First-principles data

At the r2SCAN level, orthorhombic Ca₂CdP₂ (space group #36) (remark: signs depend on the cell's orientation) shows an electro-optic coefficient r33 of 1.58 pm/V, an electro-optic coefficient r23 of 0.90 pm/V, an electro-optic coefficient r51 of -0.75 pm/V, an electro-optic coefficient r13 of 0.35 pm/V and an electro-optic coefficient r42 of 0.12 pm/V.